ScPtNiSn (F-43m) was studied in HSE06, where its density of states within about 0.4 eV of the Fermi level equals 0.391 states/eV per atom.

the Bi2PtSr6 (10-10) surface (No. 189) (7.6 Å thick film) was studied in PBEsol, where its density of states within about 0.2 eV of the Fermi level equals 0.624 states/eV per atom.

Within r2SCAN, the Cu7Ag (1 1 0) surface (No. 123) (3.7 Å thick film) is found to have a surface energy of 1.6 J/m².

AlGaMgSe3Te (No. 1) was studied in PET-OMat-S (machine-learned potential), where its shear modulus (Hill average) equals 17.40 GPa, its Young's modulus (Hill average) equals 43.87 GPa, its Poisson's ratio (Hill average) equals 0.260, its longitudinal speed of sound in a polycrystal equals 3.619 km/s, its transverse speed of sound in a polycrystal equals 2.059 km/s and its elastic Debye temperature equals 224.2 K.

A two-dimensional crystal of NbZr3S8 (No. 166) (number of layers: 2) was studied in r²SCAN+rVV10, where its cleavage energy equals 0.3 J/m².

Within MACE-MPA-0 (machine-learned potential), TaTiO4 (No. 13) is found to have a formation energy of -3.0 eV per atom.

Pb replacing In (Pb_In) in InAgTe2 (No. 33) (sublattice concentration 1/8) was studied in DD-RSH-CAM (remark: doubtful), where its calculated widest gap near the Fermi level equals 0.566 eV and its calculated gap between filled and empty levels equals 0.566 eV. As measured, undoped InAgTe2 (chalcopyrite, I-42d) has a band gap of 0.95 eV (thermal gap at 0 K).

C replacing O (C_O) (next to 1 Ta) in Ta3CaBa4O12 (No. 229) (8.33% C-doped) was studied in r²SCAN+D3(BJ), where its density of states within about 0.4 eV of the Fermi level equals 0.273 states/eV per atom.